Computed values

Rh(C2H4)2(acetylacetonato) complex on Rh(111) pre-dosed with 10.2 O per nm², 1.57 nm² cell, acac: acetylacetonate by rev-vdW-DF2 (remark: includes a transfer of charge that depends on the cell, and is probably overstated) => max. Rh-C bond length (adsorbate) 2.17 angstrom, r_max(C–C), adsorbate-internal bonds 1.50 angstrom, max. Rh-O bond length (adsorbate) 2.03 angstrom, r(C–O) within the adsorbate 1.29 angstrom